{"formula": "AlPO4", "sg": "C2", "case": "temperature: 1200", "xc": "PET-MAD corrected by r²SCAN, by heating in classical dynamics", "temperature of its mean structure's first change of symmetry in dynamics under a potential corrected by DFT [K]": 112}
{"formula": "double perovskite Sr₂InNbO₆", "sg": "P2₁/c", "xc": "PET-MAD corrected by r²SCAN, by heating in classical dynamics", "temperature of its mean structure's first change of symmetry in dynamics under a potential corrected by DFT [K]": 712}